formula & symmetry & system & method & remark & mode-averaged phonon-defect scattering rate at 1.5 THz with only the interatomic force constants (IFCs) perturbed [ns⁻¹] & mode-averaged phonon-defect scattering rate at 2 THz with only the interatomic force constants (IFCs) perturbed [ns⁻¹] & mode-averaged phonon-defect scattering rate at 3 THz with only the interatomic force constants (IFCs) perturbed [ns⁻¹] & mode-averaged phonon-defect scattering rate at 4 THz with only the interatomic force constants (IFCs) perturbed [ns⁻¹] & mode-averaged phonon-defect scattering rate at 6 THz with only the interatomic force constants (IFCs) perturbed [ns⁻¹] & mode-averaged phonon-defect scattering rate at 8 THz with only the interatomic force constants (IFCs) perturbed [ns⁻¹] \\
\hline
zinc-blende BP & F-43m & F on P's site, charge -1, 1 unpaired electron, F relaxed off the site, no free-carrier scattering, 1e20 defects/cm³ & HSE06 (partly with r2SCAN force constants) + T-matrix and Boltzmann transport & the same calculation in r2SCAN missed its lab check on dopants that give free carriers; leaves out scattering by the defect's spin or reorientation; from a small supercell, whose images affect the defect strongly & 0.21 & 0.72 & 6.7 & 240 & 140 & 140 \\